Computed values

PBEsol gives an ordered alloy with B substituting for 1 of 8 In atoms in InP (indium phosphide) (#216) (F-43m In7BP8 cell, zero net charge, (111)[11-2] shear deformation with all other strains free to relax) a true shear stress (at 21% shear strain) of 3.43 GPa, a true shear stress (at 24.5% shear strain) of 3.59 GPa, a true shear stress (at 28% shear strain) of 3.66 GPa, a true shear stress (at 29.8% shear strain) of 3.65 GPa and a true shear stress (at 31.5% shear strain) of 2.19 GPa.